Simulation summary

When Fe2RuIr8 (C2/m) is calculated with r2SCAN (remark: not the ground state; doubtful: it includes the strain energy of another functional's geometry), the enthalpy of mixing ΔH_mix from the C2/m end members Fe3Ir8 and Ru3Ir8 is 4.899 meV per atom.